SrPb3S4 (Cmmm) by DFT (PBEsol) (remark: doubtful) => CBM effective mass 0.16 m0
trigonal CsF₆LiPt (P312) by SCAN (remark: doubtful) => CBM effective mass 4.80 m0
CdAlSbS (R3m) by AK13 => CBM effective mass 0.28 m0
K2P2SO5 (Imm2) by DFT-LDA => CBM effective mass 0.61 m0
triclinic Ge₃OSe₅ (P1) by DFT (PBEsol) => CBM effective mass 0.62 m0
tetragonal CdMgSe₄SnZn (I-4) by DFT-LDA => CBM effective mass 0.53 m0
tetragonal AuBiOSe (P4/nmm) by TASK => CBM effective mass 0.25 m0
orthorhombic AgAuBaS₂ (Cmme) by r2SCAN+SOC => CBM effective mass 0.50 m0
monoclinic Al₂GaN₄Sc (P2/m) by r2SCAN meta-GGA => CBM effective mass 0.31 m0
orthorhombic AsMgPPb (I2₁2₁2₁) by GLLB-SC => CBM effective mass 0.07 m0
CsRb2NbSe3Te (Cm) by vdW-DF3-opt2 => CBM effective mass 1.18 m0
hexagonal AuO₂Sc (P6₃/mmc), biaxially strained by -1% in the (0001) plane by DFT (PBEsol) => CBM effective mass 0.60 m0
triclinic SSe₃Zr₂ (P-1) by r2SCAN meta-GGA (remark: doubtful) => CBM effective mass 0.47 m0
tetragonal O₂SeSrZr (P4mm) by DFT (PBEsol) => CBM effective mass 0.45 m0
tetragonal ClF₅Sn₂ (I4mm) by HSE06 hybrid DFT => CBM effective mass 0.50 m0
monoclinic AlIn₄P₃Sb₂ (Cm) by HSE03 => CBM effective mass 0.07 m0